Simulation summary

At the r²SCAN level, La2Ir4InSi3 (lanthanum iridium indium silicide) in P-4m2 shows a 5d-projected local density of states at the Fermi level per eV per lanthanum atom of 0.67, a 4f-projected local density of states at the Fermi level per eV per lanthanum atom of 0.093, a 5d-projected local density of states at the Fermi level per eV per iridium atom of 0.43, a 5s-projected local density of states at the Fermi level per eV per indium atom of 0.048, a 5p-projected local density of states at the Fermi level per eV per indium atom of 0.49 and a 3p-projected local density of states at the Fermi level per eV per silicon atom of 0.39.
At the r²SCAN level, Ba12Rh2Ag5 intermetallic in C2/m shows a 5d-projected local density of states at the Fermi level per eV per barium atom of 0.69, a 4d-projected local density of states at the Fermi level per eV per rhodium atom of 0.090 and a 4d-projected local density of states at the Fermi level per eV per silver atom of 0.013.
According to r²SCAN, RuCuSn4 in I4/mcm has a 4d-projected local density of states at the Fermi level per eV per ruthenium atom of 0.57, a 3d-projected local density of states at the Fermi level per eV per copper atom of 0.25, a 5s-projected local density of states at the Fermi level per eV per tin atom of 0.069 and a 5p-projected local density of states at the Fermi level per eV per tin atom of 0.35.
At the r²SCAN level, B2 TiRu shows a 3d-projected local density of states at the Fermi level per eV per titanium atom of 0.24 and a 4d-projected local density of states at the Fermi level per eV per ruthenium atom of 0.11.
At the r²SCAN level, Ru4PtGa5 in P4/mmm shows a 4d-projected local density of states at the Fermi level per eV per ruthenium atom of 1.24, a 5d-projected local density of states at the Fermi level per eV per platinum atom of 0.31, a 4s-projected local density of states at the Fermi level per eV per gallium atom of 0.029 and a 4p-projected local density of states at the Fermi level per eV per gallium atom of 0.13.
At the r²SCAN level, Ti4MoRu3 intermetallic in P4/mmm shows a 3d-projected local density of states at the Fermi level per eV per titanium atom of 0.43, a 4d-projected local density of states at the Fermi level per eV per molybdenum atom of 1.30 and a 4d-projected local density of states at the Fermi level per eV per ruthenium atom of 0.24.
According to r²SCAN, Fe2Ni9Sb in P4/mmm has a 3d-projected local density of states at the Fermi level per eV per iron atom of 0.21, a 3d-projected local density of states at the Fermi level per eV per nickel atom of 0.59, a 5s-projected local density of states at the Fermi level per eV per antimony atom of 0.017 and a 5p-projected local density of states at the Fermi level per eV per antimony atom of 0.24.
According to r²SCAN, Na2AmS3 (sodium americium sulfide) in C2/m has a 6d-projected local density of states at the Fermi level per eV per americium atom of 0.047, a 5f-projected local density of states at the Fermi level per eV per americium atom of 0.93 and a 3p-projected local density of states at the Fermi level per eV per sulfur atom of 0.20.
According to r²SCAN, Hf3Fe2Zn intermetallic in P4/mmm has a 5d-projected local density of states at the Fermi level per eV per hafnium atom of 0.54, a 3d-projected local density of states at the Fermi level per eV per iron atom of 0.38 and a 3d-projected local density of states at the Fermi level per eV per zinc atom of 0.019.
At the r²SCAN level, La6Ir2C (lanthanum iridium carbide) in P21/c shows a 5d-projected local density of states at the Fermi level per eV per lanthanum atom of 0.96, a 4f-projected local density of states at the Fermi level per eV per lanthanum atom of 0.087, a 5d-projected local density of states at the Fermi level per eV per iridium atom of 0.30 and a 2p-projected local density of states at the Fermi level per eV per carbon atom of 0.26.
According to r2SCAN+rVV10, CaIn4SnSe8 (calcium indium tin selenide) in R3m has a 3d-projected local density of states at the Fermi level per eV per calcium atom of 0.11, a 5s-projected local density of states at the Fermi level per eV per indium atom of 0.066, a 5p-projected local density of states at the Fermi level per eV per indium atom of 0.040, a 5s-projected local density of states at the Fermi level per eV per tin atom of 0.90, a 5p-projected local density of states at the Fermi level per eV per tin atom of 0.033 and a 4p-projected local density of states at the Fermi level per eV per selenium atom of 0.26.
At the r²SCAN level, CuCoPdS4 (copper cobalt palladium sulfide) in Imma shows a 3d-projected local density of states at the Fermi level per eV per copper atom of 0.053, a 4d-projected local density of states at the Fermi level per eV per palladium atom of 0.020, a 3d-projected local density of states at the Fermi level per eV per cobalt atom of 0.013 and a 3p-projected local density of states at the Fermi level per eV per sulfur atom of 0.046.
At the r²SCAN level, La18Co28In3 intermetallic in I4/mmm shows a 5d-projected local density of states at the Fermi level per eV per lanthanum atom of 0.54, a 4f-projected local density of states at the Fermi level per eV per lanthanum atom of 0.080, a 3d-projected local density of states at the Fermi level per eV per cobalt atom of 0.44, a 5s-projected local density of states at the Fermi level per eV per indium atom of 0.026 and a 5p-projected local density of states at the Fermi level per eV per indium atom of 0.54.
According to r²SCAN, Cr2Co3Ni3 in Pmmm has a 3d-projected local density of states at the Fermi level per eV per chromium atom of 0.70, a 3d-projected local density of states at the Fermi level per eV per cobalt atom of 1.01 and a 3d-projected local density of states at the Fermi level per eV per nickel atom of 0.52.
At the r²SCAN level, Ba3PtAu2 in Cmmm shows a 5d-projected local density of states at the Fermi level per eV per barium atom of 0.72, a 5d-projected local density of states at the Fermi level per eV per platinum atom of 0.12 and a 5d-projected local density of states at the Fermi level per eV per gold atom of 0.036.
At the r²SCAN level, ScTaCoRu intermetallic in P4mm shows a 3d-projected local density of states at the Fermi level per eV per scandium atom of 0.37, a 5d-projected local density of states at the Fermi level per eV per tantalum atom of 0.72, a 3d-projected local density of states at the Fermi level per eV per cobalt atom of 0.26 and a 4d-projected local density of states at the Fermi level per eV per ruthenium atom of 0.24.